DFT results

Within PBEsol on HSE06 geometries, $\mathrm{Si_{Al}}$ in theta-Al$_2$O$_3$ (charge 0, spin 1/2, on the Al site with 4 O at a mean 1.77 Å, about C1 symmetry, nucleus: O with 1 Si at 1.70 Å and 2 Al at 1.82 to 1.83 Å, 1.7 Å from the atom with the most spin) (remark: this charge is never the stable one) is found to have an isotropic part of the ¹⁷O hyperfine tensor of -161 MHz, a uniaxial hyperfine constant b of the oxygen-17 nucleus (A∥ = a + 2b) of -13.0 MHz, an oxygen-17 quadrupole coupling constant (QCC) of 3.72 MHz and a Voronoi spin population of the atom of 0.096 electrons.
Within DD-PBE0 on HSE06 geometries, a nearest-neighbor $\mathrm{Al_{Ga}}$–$\mathrm{Be_{Ga}}$ pair in β-Ga$_2$O$_3$ (charge 0, spin 1/2, on the Ga site with 4 O at a mean 1.84 Å and the Ga site with 6 O at a mean 2.00 Å, about C1 symmetry, nucleus: O with 1 Be at 2.01 Å and 2 Ga at 2.08 Å, with the most spin) is found to have an isotropic part of the ¹⁷O hyperfine tensor of -52.6 MHz, a uniaxial hyperfine constant b of the oxygen-17 nucleus (A∥ = a + 2b) of -134 MHz, an oxygen-17 quadrupole coupling constant (QCC) of -14.4 MHz and a Voronoi spin population of the atom of 0.925 electrons.
Within DFT-HSE06, $\mathrm{Co_{Zr}}$ in baddeleyite (ZrO$_2$) (charge 0, spin 5/2, about C1 symmetry, nucleus: O with 1 Co at 2.06 Å and 3 Zr at 2.13 to 2.24 Å, 2.06 Å from the atom with the most spin) is found to have an isotropic part of the ¹⁷O hyperfine tensor of -10.7 MHz, a uniaxial hyperfine constant b of the oxygen-17 nucleus (A∥ = a + 2b) of -2.93 MHz, an oxygen-17 quadrupole coupling constant (QCC) of -1.91 MHz, a quadrupole asymmetry parameter of 0.47, a Voronoi spin population of the atom of 0.084 electrons and a site-projected net spin of s character (PAW sphere) of 0.007 electrons.
$\mathrm{Tc_{Ge}}$ in rutile GeO$_2$ (charge 0, spin 3/2, about D2h symmetry, nucleus: O with 2 Ge at 1.86 Å and 1 Tc at 1.98 Å, 1.98 Å from the atom with the most spin, mean of 2 alike) was studied in DFT-HSE06, where its isotropic part of the ¹⁷O hyperfine tensor equals 1.83 MHz, its uniaxial hyperfine constant b of the oxygen-17 nucleus (A∥ = a + 2b) equals -2.47 MHz, its oxygen-17 quadrupole coupling constant (QCC) equals 7.18 MHz, its quadrupole asymmetry parameter equals 0.14, its Voronoi spin population of the atom equals 0.072 electrons and its site-projected net spin of s character (PAW sphere) equals -0.001 electrons.
Within r2SCAN on HSE06 geometries, Ta on Hf's site next to Zr on Hf's site in monoclinic HfO2 (P21/c) (charge 0, spin 1/2, about C1 symmetry, nucleus: O with 1 Ta at 2.01 Å and 2 Hf at 2.08 to 2.13 Å, 2.01 Å from the atom with the most spin) (remark: in a test radical the isotropic part was over 25% off the all-electron value) is found to have an isotropic part of the ¹⁷O hyperfine tensor of 1.02 MHz and a uniaxial hyperfine constant b of the oxygen-17 nucleus (A∥ = a + 2b) of -2.62 MHz.
Within PBEsol on HSE06 geometries, a nearest-neighbor $\mathrm{C_{Si}}$–$\mathrm{Li_{i}}$ pair in alpha-quartz SiO$_2$ (#154) (charge 0, spin 1/2, about C1 symmetry, nucleus: O with 1 C at 1.35 Å and 1 Si at 1.64 Å, 1.35 Å from the atom with the most spin) is found to have an isotropic part of the ¹⁷O hyperfine tensor of -4.82 MHz, a uniaxial hyperfine constant b of the oxygen-17 nucleus (A∥ = a + 2b) of -18.1 MHz, an oxygen-17 quadrupole coupling constant (QCC) of -8.94 MHz and a Voronoi spin population of the atom of 0.100 electrons.
A nearest-neighbor $\mathrm{Ta_{Hf}}$–$\mathrm{Y_{Hf}}$ pair in ordered Hf$_{0.5}$Zr$_{0.5}$O$_2$ (#7) (polar orthorhombic phase, Hf and Zr in alternate (001) planes, charge +1, spin 1/2, about C1 symmetry, nucleus: O with 2 Hf at 2.06 to 2.11 Å and 1 Zr at 2.18 Å, 2.71 Å from the atom with the most spin) was studied in PBEsol on HSE06 geometries (remark: a lower, rearranged state exists), where its isotropic part of the ¹⁷O hyperfine tensor equals -4.89 MHz, its uniaxial hyperfine constant b of the oxygen-17 nucleus (A∥ = a + 2b) equals -12.0 MHz, its oxygen-17 quadrupole coupling constant (QCC) equals 0.77 MHz and its Voronoi spin population of the atom equals 0.076 electrons.
Within PBEsol on HSE06 geometries, $\mathrm{Zn_{La}}$ in hexagonal La$_2$O$_3$ (#164) (charge -2, spin 1/2, about Cs symmetry, nucleus: O with 4 La at 2.35 to 2.41 Å, 3.75 Å from the atom with the most spin) (remark: this charge is never the stable one) is found to have an isotropic part of the ¹⁷O hyperfine tensor of -4.78 MHz, a uniaxial hyperfine constant b of the oxygen-17 nucleus (A∥ = a + 2b) of -2.80 MHz, an oxygen-17 quadrupole coupling constant (QCC) of -0.21 MHz and a Voronoi spin population of the atom of 0.045 electrons.
$\mathrm{Mn_{Ti}}$ in rutile TiO$_2$ (charge -1, spin 2, about D2h symmetry, nucleus: O with 3 Ti at 1.95 Å, 4.55 Å from the atom with the most spin, mean of 2 alike) was studied in DD-PBE0 on HSE06 geometries, where its isotropic part of the ¹⁷O hyperfine tensor equals -0.22 MHz, its uniaxial hyperfine constant b of the oxygen-17 nucleus (A∥ = a + 2b) equals -0.20 MHz, its oxygen-17 quadrupole coupling constant (QCC) equals 1.24 MHz and its Voronoi spin population of the atom equals 0.003 electrons.
Within DD-PBE0 on HSE06 geometries, Zr on Y's site in cubic Y2O3 (Ia-3) (charge 0, spin 1/2, on the Y site with 6 O at a mean 2.28 Å, about C3 symmetry, nucleus: O with 4 Y at 2.24 to 2.31 Å, 4.09 Å from the atom with the most spin, mean of 3 alike) is found to have an isotropic part of the ¹⁷O hyperfine tensor of -8.16 MHz, a uniaxial hyperfine constant b of the oxygen-17 nucleus (A∥ = a + 2b) of -1.87 MHz, an oxygen-17 quadrupole coupling constant (QCC) of -0.80 MHz and a Voronoi spin population of the atom of 0.034 electrons.
Within PBEsol on HSE06 geometries, a nearest-neighbor $\mathrm{F_{O}}$–$\mathrm{Sc_{Mg}}$ pair in B1 MgO (charge 0, spin 1, about Cs symmetry, nucleus: O with 6 Mg at 2.06 to 2.14 Å, 3.62 Å from the atom with the most spin) (remark: the ground state is unsure; not a gapped ground state in this method) is found to have an isotropic part of the ¹⁷O hyperfine tensor of -42.4 MHz, a uniaxial hyperfine constant b of the oxygen-17 nucleus (A∥ = a + 2b) of -2.62 MHz, an oxygen-17 quadrupole coupling constant (QCC) of 0.00 MHz and a Voronoi spin population of the atom of 0.049 electrons.